Simulation summary

Crystal	Symmetry	Case	Theory	Computed VBM–CBM gap [eV]	experiment
ScInGaN3	P3m1	-	HSE06	2.80	-
orthorhombic YCuHfS₄	Imma	on the lattice of ScCuHfS4	HSE06	0.75	-
monoclinic BiBr₃	C2/m	-	N12	2.73	-
CsRbCa2AsSb	P4mm	-	GW (G0W0 from LDA)	2.09	-
trigonal ordered Si₀.₅Sn₀.₅	P3m1	+2.4% biaxial strain in the (10-10) plane, other dimensions held	vdW-DF-cx	0.00	-
4H-SiC	-	+3% biaxial strain in the (10-10) plane, other dimensions held	OFR2	1.91	unstrained SiC (4H, P63mc): band gap 3.1 eV (298 K)
orthorhombic Sn₂CGe	Fmm2	-	BEEF-vdW	0.00	-
LiMgH3	R3c	-	M08-SO	7.70	-
orthorhombic ordered RbGaSi₀.₅Ge₀.₅	Amm2	-	r2SCANh	0.61	-
BeAg2GeTe3Se	P1	+3% biaxial strain in the (001) plane	r2SCAN	0.72	-
Li4SrBi2	R-3m	-	LDA	0.44	-
tetragonal ZrVNi₂Ge₄	P4mm	on the lattice of ZrTiNi2Ge4	HSE06	0.00	-